Crystal  Symmetry  Case  experimental value  Functional  Remark  Result
Cu2InScO4  P312  -  -  DFT-PBE  -  formation energy per atom -1.73 eV/atom
hexagonal ordered In0.5Ga0.5S0.5Se0.5  P-6m2, #187  uniaxial strain ∥ [1-100]: -3%  -  PBE+D3(BJ)  -  energy difference ΔE with respect to the unstrained lattice 5.293 meV atom⁻¹; stress along the uniaxial loading direction (positive for tension) -2.204 GPa
cubic EuPt3  Fm-3m, #225  -  -  DFT-PBEsol  -  net spin moment 1.62 μ_B/atom
trigonal WSSe  P-3m1, #164  -  -  PET-OMat-S+D3(BJ) (machine-learned potential)  -  V/N 18.8 Å³/atom
trigonal Ti2CrN3  P-3m1, #164  sheared by +4.5% between the [1-100] and [0001] axes  -  DFT-PBEsol  -  net spin moment 0.33 μ_B/atom
tetragonal ordered Ba0.5Ca0.5SnO3  P4/mmm, #123  -  -  HSE06@PBE  -  calculated direct gap Eg,dir 3.067 eV
tetragonal ordered Sn0.5Si0.5C  P-4m2, #115  (110)-plane biaxial strain: -3%  -  GW (G₀W₀@PBE)  -  calculated Eg 1.43 eV
NbW  Cmmm  +1.5% uniaxial strain along [010]  -  DFT-PBEsol  -  V/N 16.5 Å³/atom
CuCo2Ge2  Pmma  -0.8% biaxial strain in the (100) plane  -  MACE-MPA-0 (machine-learned potential)  -  V/N 12.7 Å³/atom
Ta3AlC2 MAX phase  -  uniaxial strain ∥ [0001]: -1%  -  DFT-r2SCAN  -  average strain perpendicular to the loading direction 0.241 %
rhombohedral PtNi4  R-3m, #166  (0001)-plane biaxial strain: -1%  -  DFT-PBE  -  lattice parameter a 2.588 Å; c 31.05 Å; mass per unit volume 11.89 g/cm³; nearest-neighbor distance averaged over all atoms 2.493 Å; minimum first-shell distance around Pt 2.587 Å; first-shell Pt bond distance (max.) 2.674 Å
chalcopyrite CuInS2  I-42d  -  hole mass 1.3 m_e (roquesite, Hall effect)  rSCAN  doubtful: the gap is so narrow that the bands may be inverted  directional harmonic mean hole mass ⟨1/mh*⟩⁻¹ 0.170 m₀